Simulation summary

HSE06 ΔSCF on r2SCAN+rVV10 geometries gives a surface Zn atom (bonded to 3 O, and to F of the adsorbate; 1.8 Å below the adsorbate-free surface's top heavy atom) beside intact adsorbed ClF3 on bare, unpassivated amorphous InGaZnO4 (at a coverage of 0.86/nm²) (remark: its lab check passed, but had no case like this; one small patch, and a learned potential made the glass; partly dissociated, with a bond stretched by over 18%; at best metastable, as a reacted form is lower) a core-level Zn 2p3/2 binding-energy shift (relative to the substrate's own line) of 0.52 eV.